Simulation summary

At the DFT-r2SCAN level, Ga4Mo2Ti3Hf3 (C2/m) shows an average bond length from Ti to its 14 closest atoms of 2.994 angstrom and an average bond length from Hf to its 14 closest atoms of 2.995 angstrom.